According to r2SCAN, AgAl5 (P-3m1, trigonal) has a magnetic moment of 0.00 μB per atom.

According to r2SCAN, LuCu2Si2 (I4/mmm) has a magnetic moment of 0.00 μB per atom.